Simulation summary

| formula | space group | case | functional | film thickness t between the outermost non-hydrogen atom centers [Å] | shortest distance between non-H atoms [Å] |
|---|---|---|---|---|---|
| monoclinic ordered Si₀.₅Ge₀.₅ | C2/c | (001) facet, film thickness: 9.6 Å, termination: H | r²SCAN | 9.273 | 2.301 |
| diamond-cubic Ge | - | (110) facet, film thickness: 10.2 Å, termination: H | r²SCAN | 7.933 | 2.435 |
| hexagonal diamond Si | - | (11-20) facet, film thickness: 11.4 Å, termination: H | DFT-LDA | 9.484 | 2.332 |